Simulation summary

At the HSE06 hybrid DFT level, a (001) slab of BiSrS$_{2}$F (P4/nmm) (outermost layer S, subsurface Bi, from the bulk band edges) shows an electron affinity of 4.24 eV.

According to HSE06 hybrid DFT, a (10-1) slab of AuNaS$_{4}$O$_{14}$ (P2$_{1}$/c) (outermost layer half a plane of O, subsurface O, S, 2 O, half a plane of O, S, half a plane of O, O, O, NaAu, O, S, O, O, 2 O, half a plane of O and S, from the bulk band edges) has an electron affinity of 6.60 eV.

According to r2SCAN+rVV10, a (0001) slab of W$_{2}$Ta$_{2}$O$_{11}$ (R-3m) (outermost layer O, subsurface W, from the bulk band edges) has an electron affinity of 5.95 eV.

At the HSE06 hybrid DFT level, a (10-2) slab of wollastonite-2M (CaSiO$_{3}$) (outermost layer O (out of Ca$_{2}$O), subsurface 2 Ca (out of Ca$_{2}$O) and O, from the bulk band edges) shows an electron affinity of 0.13 eV.

At the HSE06 hybrid DFT level, the (001) surface of BaFe2(SeO3)4 (P2/c) (ending in O (out of SeO) over half a plane of Ba, Se (out of SeO) and O, from the bulk band edges) shows an electron affinity of 3.77 eV.

According to r2SCAN+rVV10, a (110) slab of Al$_{2}$InAg$_{3}$Se$_{6}$ (I-4) (outermost layer Se, subsurface Ag$_{3}$Al$_{3}$Se$_{4}$, from the bulk band edges) has an electron affinity of 4.68 eV.

According to HSE06 hybrid DFT, the (110) surface of TaON (C2/m) (ending in O over N, from the bulk band edges) has an electron affinity of 3.94 eV.

At the r2SCAN meta-GGA level, a (111) slab of SnCa$_{2}$O$_{4}$ (Pbam) (outermost layer 2 O, subsurface CaO, from the bulk band edges) shows an electron affinity of 2.02 eV.

At the HSE06 hybrid DFT level, the (011) facet of Ga(SO4)F (P-1, No. 2) (O termination above S, from the bulk band edges) shows an electron affinity of 4.78 eV.

According to HSE06 hybrid DFT, a (001) slab of FeS$_{6}$F$_{2}$ (P-1) (outermost layer S, subsurface S and S, from the bulk band edges) has an electron affinity of 3.28 eV.

At the HSE06 hybrid DFT level, the (111) surface of half-Heusler TbNiSb (F-43m) (ending in Sb over Ni, from the bulk band edges) (remark: 4f levels left out) shows an electron affinity of 4.66 eV.

At the r2SCAN meta-GGA level, a (100) slab of CaSi$_{2}$B$_{2}$O$_{8}$ (P-1) (outermost layer O, subsurface SiO, from the bulk band edges) shows an electron affinity of 1.37 eV.

According to HSE06 hybrid DFT, a (110) slab of beta-MoMgO$_{4}$ (outermost layer O, subsurface O and Mg, from the bulk band edges) has an electron affinity of 2.83 eV.

According to HSE06 hybrid DFT, the (010) surface of Cu3AsS4 (Pmn21) (ending in Cu2S2 over CuAsS2, from the bulk band edges) has an electron affinity of 4.60 eV.

According to HSE06 hybrid DFT, the (001) surface of C9H11Cd2NO13 (P-1) (ending in H over 2 H (out of H2O), half a plane of H, O (out of H2O), O, HO and Cd, from the bulk band edges) has an electron affinity of 3.13 eV.

According to HSE06 hybrid DFT, the (100) surface of beta-MnO2 (P42/mnm) (ending in O over Mn, from the bulk band edges) has an electron affinity of 6.90 eV. When MnO2 (β, P42/mnm) is measured, the electron affinity is 5.29 eV (pyrolytic, n-type, high vacuum after heat treatment).

According to r2SCAN+rVV10, a (510) slab of SbF$_{5}$ (C2/c) (outermost layer F (out of 5 F), subsurface 2 F (out of 5 F), 3 F (out of 5 F), 2 Sb, 4 F (out of 5 F) and 5 F, from the bulk band edges) has an electron affinity of 6.20 eV.

At the HSE06 hybrid DFT level, a (10-11) slab of phenacite-type MoLi$_{2}$O$_{4}$ (outermost layer O (out of LiO), subsurface Li, Li, O, Mo, O, O and O, from the bulk band edges) shows an electron affinity of 2.83 eV.

According to HSE06 hybrid DFT, the (11-20) surface of Y3CuSiS7 (P63) (ending in Y (out of YS) over Y, S (out of YS) and S, from the bulk band edges) has an electron affinity of 1.95 eV.

At the r2SCAN meta-GGA level, a (31-3) slab of Al$_{3}$YN$_{4}$ (Cm) (outermost layer N, subsurface YAl$_{3}$N$_{2}$, from the bulk band edges) shows an electron affinity of 1.38 eV.

According to HSE06 hybrid DFT, the (30-1) surface of Mg2Si2As3P (C2) (ending in As over Mg2Si2AsP, from the bulk band edges) has an electron affinity of 3.88 eV.

According to HSE06 hybrid DFT, a (100) slab of tetragonal TiPbO$_{3}$ (outermost layer half a plane of PbO, subsurface TiO$_{2}$, from the bulk band edges) has an electron affinity of 2.47 eV.

At the HSE06 hybrid DFT level, the (001) facet of SrMn(SeO3)2 (P2_1/c, No. 14) (MnSeO termination above half a layer of O, half a layer of O and O, from the bulk band edges) shows an electron affinity of 1.05 eV.

At the r2SCAN+U level, the (001) surface of LiMn2O4 (C2/m) (ending in half a plane of Mn over Li, from the bulk band edges) shows an electron affinity of 3.03 eV.

At the HSE06 hybrid DFT level, a (011) slab of Rh$_{2}$SrO$_{4}$ (Pmmn) (outermost layer half a plane of O, subsurface Sr, 2 O and 4 Rh, from the bulk band edges) shows an electron affinity of 1.83 eV.

According to r2SCAN meta-GGA, a (001) slab of Al$_{2}$MgCa$_{2}$Si$_{3}$O$_{12}$ (P-1) (outermost layer O, subsurface O and O, from the bulk band edges) has an electron affinity of 0.99 eV.

According to HSE06 hybrid DFT, the (110) surface of BaSi6N8 (Imm2) (ending in half a plane of Ba over N, from the bulk band edges) has an electron affinity of 0.13 eV.

According to HSE06 hybrid DFT, the (001) surface of Cs4Zn3F10 (Cmce) (ending in half a plane of F over Zn, from the bulk band edges) has an electron affinity of 1.45 eV.

At the HSE06 hybrid DFT level, a (010) slab of SrB$_{4}$S$_{7}$ (Pmn2$_{1}$) (outermost layer 2 S, subsurface SrB$_{2}$S, from the bulk band edges) shows an electron affinity of 2.39 eV.

At the HSE06 hybrid DFT level, a (114) slab of CdMg$_{3}$Te$_{4}$ (P-4m2) (outermost layer CdMg3Te4, subsurface CdMg3Te4, from the bulk band edges) shows an electron affinity of 3.42 eV.

According to HSE06 hybrid DFT, a (101) slab of Rb$_{2}$O$_{2}$ (Immm) (outermost layer Rb, subsurface 2 O, from the bulk band edges) (remark: The ionisation energy lies outside the usual range, so it may be wrong) has an electron affinity of -0.84 eV.

According to HSE06 hybrid DFT, the (010) surface of TiNbSbO6 (P-1) (ending in O over O and O, from the bulk band edges) has an electron affinity of 4.33 eV.